First-principles data

Q: What does rev-vdW-DF2//r²SCAN+rVV10 give for the reaction SiH2(g) → SiH2* (addition to dangling bonds; the Si atom bridges the two sites) at the two atoms of the upper terrace's last dimer (bare Si and bare Si) on otherwise H-covered Si(001)-2×1 with rebonded SB steps (4.73 nm² cell) (remark: not checked against measurements; a structure isn't fully relaxed)?
A: The reaction energy ΔE, separated reactants → product is -3.43 eV.

Q: What does RPBE//rev-vdW-DF2 give for the surface reaction CNH(a) → NH(a) + C(a) over Al-terminated CuAl$_{2}$(001) (θ phase) (remark: not checked against measurements)?
A: The surface reaction energy ΔE, each adsorbate in its own cell is -1.38 eV.

Q: What does optB88-vdW//rev-vdW-DF2 give for the reaction Ti(CH3CH(CH3)O)2(NH2)* → Ti(CH3CH(CH3)O)2(NH)* + H* on N/Ti-terminated TiN(100) (remark: this method puts whole depositions too far uphill)?
A: The surface reaction energy ΔE, each adsorbate in its own cell is 0.41 eV.

Task: estimate the RPBE//rev-vdW-DF2 result for the elementary step cyclo[CH(CH$_{2}$CH$_{3}$)CH$_{2}$CH$_{2}$CH$_{2}$CH$_{2}$]* → cyclo[C(CH$_{2}$CH$_{3}$)CH$_{2}$CH$_{2}$CH$_{2}$CH$_{2}$]* + H* on the Ru(0001) surface (remark: not checked against measurements).
Answer: surface reaction energy ΔE, each adsorbate in its own cell 0.62 eV

Q: What does rev-vdW-DF2//r²SCAN+rVV10 give for the reaction [C2H3O2]* + AlMe3 → Me* + [C2H3O2]AlMe2* (AlMe3 = trimethylaluminium) at a full inhibitor layer of acetic acid (bound by AcOH → C2H3O2* + ½ H2; 6.7 per nm²) on clean Cu(111) (1.48 nm² of surface per supercell) (remark: not checked against measurements)?
A: The ΔE$_{rxn}$ (separated reactants → adsorbed products) is -1.33 eV.

Q: What does rev-vdW-DF2 give for the splitting of surface-bound AlF into adsorbed aluminum and fluorine atoms on Mo(110) (remark: this method puts whole depositions too far uphill)?
A: The surface reaction energy ΔE, each adsorbate in its own cell is 0.67 eV.

Q: What does optB88-vdW//r²SCAN+rVV10 give for the reaction AlMe3 → C3H8Al* + H* (by C-H scission; AlMe3 = trimethylaluminium) at a full inhibitor layer of butanethiol (bound by BuSH → C4H9* + S* + ½ H2; 2.7 per nm²) on clean W(110) (1.48 nm² of surface per supercell) (remark: not checked against measurements; its electronic state is in doubt; the inhibitors move aside, over an unknown barrier)?
A: The ΔE$_{rxn}$ (separated reactants → adsorbed products) is -1.28 eV.

Task: estimate the ωB97M-V//r²SCAN+rVV10 result for the reaction N-H* + N-GaMe2* → (N)2GaMe* + CH4 (later ligand exchange; following N-H* + GaMe3 → N-GaMe2* + CH4; the grafted Ga is bonded to one N and one NH2 of the surface) on GaN(10$\bar{1}$0) with Ga-NH$_{2}$ and N-H surface groups, one on each top Ga and N atom (slab model with a 0.99 nm² lateral cell) (remark: not checked against measurements; other bonds change too).
Answer: net reaction energy to the desorbed, separated products 0.76 eV, reaction energy to the adsorbed products, before desorption 0.60 eV and energy needed to release the adsorbed product into the gas phase 0.16 eV

Q: What does r²SCAN+rVV10 give for the reaction H* + Cl* → HCl(g) (recombinative desorption) at the two atoms of one dimer (Si-H and Ge-Cl) on otherwise H-covered Si(001)-2×1 (2.36 nm² cell) (remark: not checked against measurements)?
A: The net reaction energy to the desorbed, separated products is 2.51 eV, the reaction energy to the adsorbed products, before desorption is 2.39 eV and the energy needed to release the adsorbed product into the gas phase is 0.13 eV.

Task: estimate the r²SCAN+rVV10//rev-vdW-DF2 result for the reaction CH3CH2CH2CH2* → CH3CH2CH2CH* + H* on Ni(111) (remark: not checked against measurements).
Answer: surface reaction energy ΔE, each adsorbate in its own cell -0.14 eV

Task: estimate the r²SCAN+rVV10//rev-vdW-DF2 result for the surface reaction Rh(acac)2(ads) + H(ads) → Rh(acac)(ads) + Hacac(ads) on Rh(111) (Hacac: acetylacetone (enol), acac: acetylacetonate) (remark: this method puts whole depositions too far uphill; the slab's lower magnetic state isn't used).
Answer: surface reaction energy ΔE, each adsorbate in its own cell 1.15 eV

Task: estimate the optB88-vdW//rev-vdW-DF2 result for the step NH$_{3}$* + Cl* → NH$_{2}$* + HCl* on the Ni-terminated δ-Ni$_{2}$Si(100) surface (axis setting b < a < c) (remark: not checked against measurements).
Answer: surface reaction energy ΔE, each adsorbate in its own cell 1.24 eV